| formula | symmetry | system | theory | remark | result |
|---|---|---|---|---|---|
| ScGa₂Al₂N₅ | R3m | +0.5% biaxial strain in the (0001) plane | DFT (PBEsol) | - | energy relative to the unstrained cell 0.715 meV/atom; mean in-plane stress, positive in tension 1.966 GPa |
| PtAuAl₄ | P4/mmm | - | DFT (PBEsol) | doubtful | density of states within about 0.4 eV of the Fermi level 0.387 states/eV per atom |
| TaNbCuAl₃ | R3m | - | WC | - | calculated band gap 0.00 eV |
| Cs3RbBr4 | Cmmm | +2% uniaxial strain along [001] | DFT (PBEsol) | - | lowest optical phonon at the zone centre (negative if imaginary) 24.36 cm⁻¹; mean electronic relative permittivity 2.633; long-wavelength refractive index (mean over directions) 1.623 |
| TaPt | P4/mmm | - | DFT (PBEsol) | - | bulk modulus 272 GPa |
| LiSn₂I₅ | C2 | +1% uniaxial strain along [100] | DFT (PBEsol) | - | volume 38.1 Å³/atom |
| LiAgAl₂S₄ | I4̄ | - | r2SCAN+D3(BJ) | - | electron effective mass 0.35 m_e |
| RbCdSb | P6₃/mmc | - | MACE-MPA-0+D3(BJ) (machine-learned potential) | - | volume 35.9 Å³/atom |